First-principles data

Crystal	System	Theory	Remark	Result
OH-terminated α-cristobalite SiO₂(101) (4.9 single silanols/nm²)	etch step (*O)3SiF + HF(g) + H2O(g) → (*O)2SiF2 + *OH + H2O(g) (HF breaking the Si-O back bond, with H2O as the proton's relay), 1.63 nm² cell	RPBE//r2SCAN+rVV10	r2SCAN+rVV10 missed its lab check on barriers; a better way to the gas may need less; a lower path may exist	overall barrier (largest rise from any state to a later one, desorption included) 1.84 eV
(1̄11) surface of hydroxylated monoclinic HfO₂, 2.3 bridging and 2.3 terminal OH/nm²	etch step *Hf + *OH + HF(g) + NH3(g) → *Hf-F + H2O(g) + NH3(g) (HF turning OH into H2O, with NH3 as the proton's relay), 1.31 nm² cell	RPBE//r2SCAN+rVV10	not checked against measurements; no saddle was found; the barrier from the intact adsorbed state is unknown	overall barrier (largest rise from any state to a later one, desorption included) 0.89 eV
Rh(111) with 9.1 F/nm² on the terrace	etch step *RhF3 + *F → RhF4(g) (the Rh is an adatom, and takes F from the terrace), 0.99 nm² cell	RPBE//r2SCAN+rVV10	not checked against measurements; its electronic state is in doubt; r2SCAN+rVV10's magnetism here may be an artefact; the open-shell product is less sure	overall barrier (largest rise from any state to a later one, desorption included) 0.52 eV
O migration toward the Al-terminated (110) face of Al₃Ta from below	1.4 O atoms/nm², from its most stable site up to 2.15 Å deep to that on the surface	r2SCAN+rVV10 on rescaled rev-vdW-DF2 geometries	not checked against measurements	overall barrier (without zero-point energy) 0.73 eV
AlN(101̄0) terminated by Al–NH₂ and N–H groups (one per surface Al and N, respectively)	reaction NH2* + aniline → NHPh* + NH3 (surface group's replacement), 0.93 nm² cell	rev-vdW-DF2//r2SCAN+rVV10	not checked against measurements; a lower path may exist; includes a rearrangement after desorption	overall barrier (largest rise from any state to a later one, desorption included) 1.54 eV
outward diffusion of C at the Pd(100) surface	1.6 C atoms/nm², from its most stable site up to 2.15 Å deep to that on the surface	rev-vdW-DF2	-	overall barrier (without zero-point energy) 0.82 eV; zero-point correction to the barrier -0.02 eV; rate prefactor (300 °C) 7.4e+12 s⁻¹
outward diffusion of C at the Si-terminated CoSi2(111) surface	2.0 C atoms/nm², from its most stable site up to 2.58 Å deep to that on the surface	r2SCAN+rVV10 on rescaled rev-vdW-DF2 geometries	not checked against measurements; the thin clean slab is slightly more stable with its upper planes slid	overall barrier (without zero-point energy) 0.29 eV
Ru(0001) with 4.0 Cl/nm² on the terrace	etch step *RuCl + *Cl → RuCl2(g) (the Ru is an adatom, and takes Cl from the terrace), 1.01 nm² cell	RPBE//r2SCAN+rVV10	not checked against measurements; a higher saddle may lie on the way; the open-shell product is less sure	overall barrier (largest rise from any state to a later one, desorption included) 3.43 eV